Computed values

With r2SCAN+D3(BJ), we obtain for In2Ga4Te3Se3 (Cm) a volume of 29 Å³/atom.
With r2SCAN, we obtain for Ca2OS (Pmmn) a volume of 19 Å³/atom.
With LDA, we obtain for Sr5CaO6 (C2/m) a volume of 16 Å³/atom.
With PET-OMAD-S (machine-learned potential), we obtain for Ca8Pd6CuAg (Fmm2) a volume of 23 Å³/atom.
Calculations on CaMgSi2P4 (I-4) with PBEsol yield a volume of 21 Å³/atom.
With PBEsol, we obtain for MnV2B4 (Imm2) a volume of 8 Å³/atom.
With r2SCAN, we obtain for CaMg5As4 (P-3m1) a volume of 22 Å³/atom.
Calculations on Y4SiGeS2 (I-4m2) with r2SCAN yield a volume of 23 Å³/atom.